Computed values

The reaction O-HfCl3* + H2O2 → O-HfCl2(OOH)* + HCl (co-reactant's ligand exchange; following O-H* + HfCl4 → O-HfCl3* + HCl; the grafted Hf is bonded to one O and one OH of the surface) on α-cristobalite SiO$_{2}$(101) with 4.9 single Si-OH groups per nm² (surface supercell of 1.63 nm²) was studied in RPBE//r2SCAN+rVV10 (remark: not checked against measurements), where its reactant adsorption energy (negative if bound) equals -0.25 eV, its energy of the separated products relative to the separated reactants equals 0.14 eV, its overall reaction energy at the best site found, separated reactants to separated products equals 0.12 eV, its reaction energy from separated reactants to adsorbed products, before desorption equals 0.32 eV and its product desorption energy equals -0.18 eV.
The etch step (*Si)SiF3 + H(g) → *Si• + SiHF3(g) (H• breaking the last Si-Si back bond; once the site has reacted with 2 F2) on F-terminated Si(100)-(2×1), one F per dimer atom (cell area 1.18 nm²) was studied in HSE06-D3(BJ)//r2SCAN+rVV10 with a CCSD(T) cluster correction (remark: not checked against measurements), where its reactant adsorption energy before reaction (negative means binding) equals -0.01 eV, its ΔE (separated reactants → separated products) equals -1.80 eV, its reaction energy from the separated reactants to the adsorbed products, before desorption equals -2.21 eV and its E$_{des}$ of the gaseous product equals 0.41 eV.